gas-phase proton-transfer reaction WF<sub>5</sub>I + HI → WF<sub>4</sub>I<sub>2</sub> + HF; r2SCAN-D4//ωB97X-D3(BJ) (remark: the same calculation in ωB97M-V missed its lab check on activation energies; part of the path wasn't followed, so the barrier may be higher); H(TS) − H(separated reactants) at 298 K on the singlet (S = 0) surface 93.3 kJ/mol